DFT results

DFT (r2SCAN) gives KLiZnH4 (P63) a mean Bader charge (K) of 0.83 e, a mean Bader charge (Li) of 0.88 e, a mean Bader charge (Zn) of 0.66 e and a mean Bader charge (H) of -0.59 e.
r2SCAN+rVV10 gives Sr2CuSi (No. 160) a mean Bader charge (Sr) of 0.91 e, a mean Bader charge (Cu) of -0.63 e and a mean Bader charge (Si) of -1.19 e.
r2SCAN+rVV10 predicts that CaCoB (No. 129) has a mean Bader charge (Ca) of 1.25 e, a mean Bader charge (Co) of -0.20 e and a mean Bader charge (B) of -1.06 e.
DFT (r2SCAN) predicts that Y2Ru3Ir (R-3m) has a mean Bader charge (Y) of 1.65 e, a mean Bader charge (Ru) of -0.67 e and a mean Bader charge (Ir) of -1.29 e.
DFT (r2SCAN) gives Ti4NbPt5 (P4/mmm) a mean Bader charge (Ti) of 1.41 e, a mean Bader charge (Nb) of 1.12 e and a mean Bader charge (Pt) of -1.35 e.
DFT (r2SCAN) predicts that Y3Ni4Zn2 (Amm2) has a mean Bader charge (Y) of 1.57 e, a mean Bader charge (Ni) of -1.00 e and a mean Bader charge (Zn) of -0.35 e.
r2SCAN+rVV10 predicts that C24H46Cl2P2Pt (P-1) has a mean Bader charge (Pt) of 0.21 e, a mean Bader charge (C) of -0.14 e, a mean Bader charge (P) of 1.83 e, a mean Bader charge (H) of 0.01 e and a mean Bader charge (Cl) of -0.53 e.
DFT (r2SCAN) predicts that double perovskite LiNd2IrO6 has a mean Bader charge (Li) of 0.90 e, a mean Bader charge (Nd) of 2.22 e, a mean Bader charge (Ir) of 1.95 e and a mean Bader charge (O) of -1.22 e.
DFT (r2SCAN) gives Sc3Pd4Ag (No. 166) a mean Bader charge (Sc) of 1.63 e, a mean Bader charge (Pd) of -1.15 e and a mean Bader charge (Ag) of -0.27 e.
DFT (r2SCAN) gives Sr3Cu4Ga4 (No. 217) a mean Bader charge (Sr) of 1.31 e, a mean Bader charge (Cu) of -0.44 e and a mean Bader charge (Ga) of -0.55 e.
DFT (r2SCAN) gives ScTa2B6 (No. 191) a mean Bader charge (Sc) of 1.51 e, a mean Bader charge (Ta) of 1.53 e and a mean Bader charge (B) of -0.76 e.
r2SCAN+U+rVV10 gives C12H14MnN4O14 (P-1) a mean Bader charge (Mn) of 1.66 e, a mean Bader charge (C) of 0.52 e, a mean Bader charge (O) of -0.95 e, a mean Bader charge (N) of -0.16 e and a mean Bader charge (H) of 0.43 e.
DFT (r2SCAN) predicts that Li15Nb16O48 (No. 146) has a mean Bader charge (Li) of 0.91 e, a mean Bader charge (Nb) of 2.88 e and a mean Bader charge (O) of -1.24 e.
DFT (r2SCAN) gives UCuAs2 (P4/nmm) a mean Bader charge (U) of 1.61 e, a mean Bader charge (Cu) of 0.09 e and a mean Bader charge (As) of -0.85 e.
DFT (r2SCAN) gives CaMgGe2O6 (No. 15) a mean Bader charge (Ca) of 1.64 e, a mean Bader charge (Mg) of 1.77 e, a mean Bader charge (Ge) of 2.45 e and a mean Bader charge (O) of -1.39 e.
r2SCAN+rVV10 predicts that CsTl2MgCl5 (No. 71) has a mean Bader charge (Cs) of 0.88 e, a mean Bader charge (Tl) of 0.75 e, a mean Bader charge (Mg) of 1.74 e and a mean Bader charge (Cl) of -0.82 e.